Simulation summary

1. the gas-phase dissociative ionization e⁻ + IrCp(NH3) → Ir(NH3)⁺ + Cp + 2 e⁻: r2SCAN-D4//ωB97X-D3(BJ) (remark: not checked against measurements) thermochemical threshold energy at 0 K 10.55 eV
2. gas-phase dissociative ionization e⁻ + ZrCl3(NHMe) → ZrCl2(NHMe) + Cl⁺ + 2 e⁻: ωB97M-V//ωB97X-D3(BJ) (remark: not checked against measurements) thermochemical threshold energy at 0 K 17.98 eV
3. gas-phase ion-pair formation e⁻ + InCl2(OMe) → InCl(OMe)⁺ + Cl⁻ + e⁻: CCSD(T)//ωB97X-D3(BJ) (remark: not checked against measurements) thermochemical threshold energy at 0 K 7.97 eV
4. electron-induced heterolytic cleavage PdO(OH) → Pd(OH)⁺ + O⁻ in the gas phase: PBE0-D3(BJ)//ωB97X-D3(BJ) (remark: not checked against measurements) thermochemical threshold energy at 0 K 10.32 eV
5. SiO(OH) + F⁻ channel of DEA to gaseous SiOF(OH): B2GP-PLYP-D3(BJ)//ωB97X-D3(BJ) (remark: not checked against measurements) thermochemical threshold energy at 0 K 2.91 eV
6. gas-phase dissociative electron attachment e⁻ + CoMe(CO)3 → CoMe(CO)2⁻ + CO: PBE0-D3(BJ)//ωB97X-D3(BJ) (remark: not checked against measurements; the double hybrid and the other functionals disagree; a ground state's spin is unsure) thermochemical threshold energy at 0 K -0.23 eV
7. the gas-phase dissociative ionization e⁻ + MoClBr4 → MoBr4 + Cl⁺ + 2 e⁻: CCSD(T)//ωB97X-D3(BJ) (remark: not checked against measurements; some of this molecule's thresholds have a large triples correction) thermochemical threshold energy at 0 K 14.75 eV
8. the gas-phase dissociative ionization e⁻ + HfI2 → HfI + I⁺ + 2 e⁻: PBE0-D3(BJ)//ωB97X-D3(BJ) (remark: not checked against measurements; includes a large, rough spin-orbit shift) thermochemical threshold energy at 0 K 14.23 eV
9. electron-induced heterolytic cleavage WOCl4 → WOCl3⁺ + Cl⁻ in the gas phase: ωB97M-V//ωB97X-D3(BJ) (remark: not checked against measurements) thermochemical threshold energy at 0 K 7.33 eV
10. gas-phase dissociative electron attachment e⁻ + 4-NCC6H4NH2 → C7H5N2 (SMILES N#Cc1ccc([NH])cc1) + H⁻, parent molecule: 4-aminobenzonitrile: B2GP-PLYP-D3(BJ)//ωB97X-D3(BJ) (remark: not checked against measurements; spin-contaminated) thermochemical threshold energy at 0 K 3.61 eV
11. SnI + I⁻ channel of DEA to gaseous SnI2: ωB97M-V//ωB97X-D3(BJ) (remark: not checked against measurements) thermochemical threshold energy at 0 K -0.41 eV
12. gas-phase dissociative electron attachment e⁻ + InMeEt → InMe + C2H5⁻: r2SCAN-D4//ωB97X-D3(BJ) (remark: not checked against measurements) thermochemical threshold energy at 0 K 1.28 eV
13. the gas-phase dissociative electron attachment e⁻ + ZnCl2(C2H4) → ZnCl(C2H4) + Cl⁻: PBE0-D3(BJ)//ωB97X-D3(BJ) (remark: not checked against measurements) thermochemical threshold energy at 0 K 0.55 eV
14. Cl-atom loss on electron ionization of gaseous CH2FCl (products: CH2F⁺ + Cl + 2 e⁻): ωB97M-V//ωB97X-D3(BJ) thermochemical threshold energy at 0 K 12.58 eV
15. dissociative electron attachment to gas-phase CHF2CF2CHF2 yielding CHF2CFCHF2⁻ + F, parent molecule: 1,1,2,2,3,3-hexafluoropropane: r2SCAN-D4//ωB97X-D3(BJ) (remark: not checked against measurements) thermochemical threshold energy at 0 K 2.96 eV
16. gas-phase dissociative ionization e⁻ + EtCOOH → CH3CH2CO + OH⁺ + 2 e⁻, parent molecule: propionic acid: ωB97M-V//ωB97X-D3(BJ) thermochemical threshold energy at 0 K 17.64 eV
17. the gas-phase ion-pair formation e⁻ + NiOF → NiO⁺ + F⁻ + e⁻: PBE0-D3(BJ)//ωB97X-D3(BJ) (remark: not checked against measurements) thermochemical threshold energy at 0 K 10.40 eV
18. the gas-phase dissociative electron attachment e⁻ + MoCl4(OMe) → MoCl3(OMe)⁻ + Cl: ωB97M-V//ωB97X-D3(BJ) (remark: not checked against measurements; far from the other functionals) thermochemical threshold energy at 0 K -0.25 eV
19. gas-phase dissociative electron attachment e⁻ + ZnHEt → ZnH⁻ + C2H5: B2GP-PLYP-D3(BJ)//ωB97X-D3(BJ) (remark: not checked against measurements) thermochemical threshold energy at 0 K 2.09 eV
20. gas-phase ion-pair formation e⁻ + C6F5 → C6F4⁺ (SMILES Fc1c#cc(F)c(F)c1F) + F⁻ + e⁻, parent molecule: pentafluorophenyl radical: PBE0-D3(BJ)//ωB97X-D3(BJ) (remark: not checked against measurements) thermochemical threshold energy at 0 K 10.54 eV
21. dissociative electron attachment to gas-phase AlCl2(OH) yielding AlCl(OH)⁻ + Cl: r2SCAN-D4//ωB97X-D3(BJ) (remark: not checked against measurements) thermochemical threshold energy at 0 K 3.21 eV
22. gas-phase dissociative electron attachment e⁻ + TaF4(NHtBu) → TaF3(NHtBu)⁻ + F: r2SCAN-D4//ωB97X-D3(BJ) (remark: not checked against measurements) thermochemical threshold energy at 0 K 5.10 eV
23. F⁻ formation from gaseous CF3CF=CH2 by electron-induced ion-pair dissociation, leaving CF3CCH2⁺, parent molecule: 2,3,3,3-tetrafluoropropene: B2GP-PLYP-D3(BJ)//ωB97X-D3(BJ) (remark: not checked against measurements) thermochemical threshold energy at 0 K 11.11 eV
24. F⁻ + CF3CFCF⁺ (rearranged) ion-pair channel of gas-phase C3F6 under electron impact, parent molecule: hexafluoropropene: PBE0-D3(BJ)//ωB97X-D3(BJ) (remark: not checked against measurements) thermochemical threshold energy at 0 K 9.41 eV